Simulation summary

At the DFT (PBE) level, a sheet of SnBiSbTe4 (remark: doubtful: it includes the strain energy of another functional's geometry) shows a formation energy per atom of -0.18 eV per atom. According to DFT (PBE), Cd2S3TeZn2 [Pm] has a formation energy per atom of -0.62 eV per atom. According to DFT-LDA, Al2NP [R3m] has a formation energy per atom of -0.83 eV per atom. At the DFT (PBEsol) level, S3SnSr [Pnma] shows a formation energy per atom of -1.16 eV per atom. According to PET-MAD-S 1.6 (machine-learned potential), La2PI2 [P-3m1] (remark: doubtful: it includes the strain energy of another functional's geometry) has a formation energy per atom of -1.93 eV per atom. At the revTPSS level, Sc2Ge2Te5 [P-3m1] (remark: doubtful: it includes the strain energy of another functional's geometry) shows a formation energy per atom of -0.73 eV per atom. At the PET-OMat-S (machine-learned potential) level, MoNTi [Imma] shows a formation energy per atom of -0.84 eV per atom. According to DFT-LDA, 2H-SnS2 [P-3m1] (remark: doubtful: it includes the strain energy of another functional's geometry) has a formation energy per atom of -0.49 eV per atom. Experimentally, SnS2 (P-3m1) has a formation enthalpy of -149.8 kJ/mol (berndtite, 298 K). At the PET-OMAD-S (machine-learned potential) level, Al2LaPd2 [P4/nmm] shows a formation energy per atom of -0.83 eV per atom. According to DFT (PBEsol), Ge3SiSn2 [Cm] has a formation energy per atom of 0.06 eV per atom. At the BLYP level, awaruite (FeNi3) (remark: doubtful: it includes the strain energy of another functional's geometry) shows a formation energy per atom of -0.02 eV per atom. According to r²SCAN+rVV10, TiNiGe2 [Pmn21] (remark: doubtful: it includes the strain energy of another functional's geometry) has a formation energy per atom of -0.32 eV per atom. At the LAK level, MoO9ReW [P2/m] (remark: doubtful: it includes the strain energy of another functional's geometry) shows a formation energy per atom of -2.05 eV per atom. At the PET-OMAD-S (machine-learned potential) level, CaLa7Sr6 [Pm] shows a formation energy per atom of 0.14 eV per atom. According to MACE-MPA-0 (machine-learned potential), As2CoFe [Pmn2_1] has a formation energy per atom of -0.26 eV per atom. At the DFT-LDA level, Se4SnTi [P2/m] shows a formation energy per atom of -0.72 eV per atom.